Calculated properties

Q: What does r²SCAN give for Pd5Cu (P-62m, #189)?
A: The phonon resistivity ρph perpendicular to c at T = 300 K is 35.63 micro-ohm cm, the phonon-limited resistivity along the c axis at 300 K is 43.59 micro-ohm cm, the EPC constant λ is 0.507 and the electron mean free path λ (300 K) is 3.716 nm.

Q: What does r²SCAN give for NbGeAs (P4/nmm, #129)?
A: The phonon resistivity ρph perpendicular to c at T = 300 K is 59.35 micro-ohm cm, the phonon-limited resistivity along the c axis at 300 K is 83.21 micro-ohm cm, the EPC constant λ is 0.420 and the electron mean free path λ (300 K) is 5.569 nm.

Q: What does r²SCAN give for Rh5Pt (P4/mmm)?
A: The phonon resistivity ρph perpendicular to c at T = 300 K is 6.358 micro-ohm cm, the phonon-limited resistivity along the c axis at 300 K is 7.368 micro-ohm cm, the EPC constant λ is 0.434 and the electron mean free path λ (300 K) is 6.195 nm.

Q: What does r²SCAN give for ordered Sr1.5Ca0.5Li (P4/mmm, #123) (with the lattice vectors of Sr3CaZn2)?
A: The phonon resistivity ρph perpendicular to c at T = 300 K is 23.14 micro-ohm cm, the phonon-limited resistivity along the c axis at 300 K is 28.81 micro-ohm cm, the EPC constant λ is 0.319 and the electron mean free path λ (300 K) is 8.728 nm.

Q: What does r²SCAN give for HfNbCSb (P6_3mc, #186)?
A: The phonon resistivity ρph perpendicular to c at T = 300 K is 21.42 micro-ohm cm, the phonon-limited resistivity along the c axis at 300 K is 29.91 micro-ohm cm, the EPC constant λ is 0.276 and the electron mean free path λ (300 K) is 12.46 nm.

Task: estimate the GGA-PBEsol result for MoRu2Ni (P-6m2, #187) (at a pressure of 4.5 GPa).
Answer: phonon resistivity ρph perpendicular to c at T = 300 K 21.07 micro-ohm cm, phonon-limited resistivity along the c axis at 300 K 27.42 micro-ohm cm, EPC constant λ 0.706 and electron mean free path λ (300 K) 2.857 nm

Q: What does r²SCAN give for TiNbC (I4_1md, #109) (with the lattice vectors of TiVC)?
A: The phonon resistivity ρph perpendicular to c at T = 300 K is 30.01 micro-ohm cm, the phonon-limited resistivity along the c axis at 300 K is 99.90 micro-ohm cm, the EPC constant λ is 0.530 and the electron mean free path λ (300 K) is 3.429 nm.

Q: What does r²SCAN give for Mg2NbAg3 (P4/mmm, #123)?
A: The phonon resistivity ρph perpendicular to c at T = 300 K is 9.490 micro-ohm cm, the phonon-limited resistivity along the c axis at 300 K is 23.46 micro-ohm cm and the electron mean free path λ (300 K) is 11.45 nm.

Task: estimate the GGA-PBEsol result for Nb3Mo3CuAl (R3) (remark: doubtful).
Answer: phonon resistivity ρph perpendicular to c at T = 300 K 158.9 micro-ohm cm, phonon-limited resistivity along the c axis at 300 K 129.7 micro-ohm cm, EPC constant λ 1.199 and electron mean free path λ (300 K) 1.083 nm

Q: What does GGA-PBEsol give for Mg4HfAg (P4/mmm, #123) (remark: doubtful)?
A: The phonon resistivity ρph perpendicular to c at T = 300 K is 12.29 micro-ohm cm, the phonon-limited resistivity along the c axis at 300 K is 26.94 micro-ohm cm, the EPC constant λ is 0.346 and the electron mean free path λ (300 K) is 8.642 nm.

Q: What does r²SCAN give for MoPdZn2 (P4/mmm, #123)?
A: The phonon resistivity ρph perpendicular to c at T = 300 K is 14.91 micro-ohm cm, the phonon-limited resistivity along the c axis at 300 K is 15.94 micro-ohm cm and the EPC constant λ is 0.497.

Q: What does r²SCAN give for TaNb2W3 (P4/mmm)?
A: The phonon resistivity ρph perpendicular to c at T = 300 K is 5.772 micro-ohm cm, the phonon-limited resistivity along the c axis at 300 K is 7.012 micro-ohm cm, the EPC constant λ is 0.388 and the electron mean free path λ (300 K) is 12.73 nm.